Computed values

| Compound | Space group | Functional | Lowest optical-branch frequency at the BZ center (negative for an imaginary mode) [cm^-1] |
|---|---|---|---|
| CaIr$_2$SiGe | I4mm, No. 107 | HISS | 131.7 |